Cl₈Na₂SrTh [P2/m, no. 10]
functional: r²SCAN+rVV10
hole mass mh at 8 degrees from [101]: 1.7 m_e
hole mass mh at 7 degrees from [10−1]: 18 m_e

Au₂F₈Sr [Pnnm, no. 58]
functional: DFT (r2SCAN)
c-axis hole mass mh,c: 7.8 m_e
mh* (∥ b): 12 m_e
effective hole mass parallel to a: 41 m_e

CrCsOP₂S₆ [C2, no. 5]
functional: r²SCAN+rVV10
mh* (∥ b): 1.6 m_e
effective mass of holes at 5° to the a-axis: 1.8 m_e
valence-band hole effective mass at an angle of 5° to the reciprocal axis c*: 6.7 m_e

Br₆MgRb₂Sr [P2₁/c, no. 14]
functional: r²SCAN+rVV10
valence-band hole effective mass at an angle of 9° to the reciprocal axis c*: 5.0 m_e
effective mass of holes at 9° to the a-axis: 6.7 m_e
mh* (∥ b): 8.4 m_e

C8H14O8 [P-1]
functional: r²SCAN+rVV10
effective mass of holes at 13° to the a-axis: 11 m_e
hole mass mh at 14 degrees from [01−1]: 25 m_e

LiY4CuO8 [Cmmm]
functional: DFT (r2SCAN)
effective hole mass parallel to a: 0.73 m_e
c-axis hole mass mh,c: 0.73 m_e
mh* (∥ b): 31 m_e

CoSiF₆·6H₂O [P-1, no. 2]
functional: r²SCAN+U+rVV10
c-axis hole mass mh,c: 37 m_e

Bi2FeF8 [C2/m]
functional: r²SCAN+U+rVV10
c-axis hole mass mh,c: 18 m_e
mh* (∥ b): 24 m_e

Br₈Fe₂Po [C2/m, no. 12]
functional: r²SCAN+U+rVV10
hole mass mh at 21 degrees from [10−1]: 1.2 m_e
mh* (∥ b): 9.3 m_e
hole mass mh at 19 degrees from [101]: 12 m_e

CsTlHg2F8 [P2/m]
functional: DFT (r2SCAN)
mh* (∥ b): 1.8 m_e
hole mass mh at 12 degrees from [101]: 3.4 m_e
hole mass mh at 16 degrees from [10−1]: 25 m_e

BiRuS [P21/c]
functional: DFT (r2SCAN)
effective mass of holes at 9° to the a-axis: 0.51 m_e
mh* (∥ b): 0.76 m_e
valence-band hole effective mass at an angle of 9° to the reciprocal axis c*: 1.4 m_e

Br₆GeK₂Mn [R-3, no. 148]
functional: r²SCAN+U+rVV10
m* of holes parallel to the (001) plane: 1.7 m_e
c-axis hole mass mh,c: 1.4 m_e

rhombohedral double perovskite Ba₂BiO₆Ta
functional: DFT (r2SCAN)
m* of holes parallel to the (001) plane: 0.41 m_e
c-axis hole mass mh,c: 0.53 m_e

FrRbS₂ [Imm2, no. 44]
functional: r²SCAN+rVV10
mh* (∥ b): 1.1 m_e
c-axis hole mass mh,c: 2.4 m_e
effective hole mass parallel to a: 3.6 m_e

CrIn₂O₈Sb [Cmmm, no. 65]
functional: r²SCAN+U
mh* (∥ b): 2.1 m_e
c-axis hole mass mh,c: 2.2 m_e
effective hole mass parallel to a: 2.3 m_e

AgBaHoSSe₂ [Cmcm, no. 63]
functional: r²SCAN+rVV10
effective hole mass parallel to a: 0.36 m_e
mh* (∥ b): 0.94 m_e
c-axis hole mass mh,c: 1.3 m_e